We ran HSE06 on r2SCAN geometries on an O atom (of a hydroxyl; neighbours Zn at 2.09 Å (which has 4 O), In at 2.19 Å (6 O), In at 2.34 Å (6 O); H at 0.986 Å; 0.99 Å from the defect) at interstitial H (charge +1; as a hydroxyl; nearest metals Zn at 2.4 Å, Zn at 2.4 Å, Zn at 2.6 Å, In at 2.6 Å and In at 2.9 Å) in amorphous In-Zn mixed oxide with a molar In-to-Zn ratio of 1:3 (remark: such values missed their lab check; a learned potential made the glass) and found that its ¹⁷O NMR quadrupolar coupling parameter C_Q is -5.26 MHz and its asymmetry parameter of the nuclear quadrupole interaction is 0.45.

We ran r²SCAN on an O atom (bonded to 2 Ga and 1 Zn; 3.36 Å from the defect) at an O vacancy holding one H (charge -1; as H on metal; the missing O was bonded to 1 In, 1 Ga and 1 Zn; nearest metals Ga at 1.6 Å, Zn at 1.7 Å, In at 2.5 Å, Zn at 3.2 Å and Ga at 3.2 Å) in amorphous phase of In-Ga-Zn-O with 1:2:1 cation stoichiometry (remark: such values missed their lab check; a learned potential made the glass; metals trap two of the electrons, and in HSE06 such forms are almost never as stable as charge +1) and found that its ¹⁷O NMR quadrupolar coupling parameter C_Q is 6.44 MHz and its asymmetry parameter of the nuclear quadrupole interaction is 0.37.